{"compound": "Mg2HgS3", "space_group": "Fdd2, No. 43", "method": "a calculation of effective masses (r2SCAN on HSE06's structure, without spin-orbit coupling)", "vertical energy spacing from the valence band edge to the next band below [eV]": 0.03}
{"compound": "wurtzite-stannite CZGS", "method": "a calculation of effective masses (r2SCAN on HSE06+D3's structure, without spin-orbit coupling)", "vertical energy spacing from the valence band edge to the next band below [eV]": 0.22}